DFT results

vacancy-compensated Gd-doped Hf0.5Zr0.5O2 in the antipolar Pbca structure, 6.25% Gd on cation sites, 1.56% V_O on O sites, epitaxially strained to the (001) plane of the polar phase at -2% biaxial strain, in its own lowest-energy orientation, single Hf15Zr15Gd2O63 SQS
functional: HSE06 on r2SCAN+rVV10 geometries
remark: not checked against measurements; 4f levels left out
HOMO offset relative to the polar Pca2_1 film, with levels aligned at the anions: -0.13 eV
CBM relative to the polar Pca21 film's CBM, anion-aligned: 0.03 eV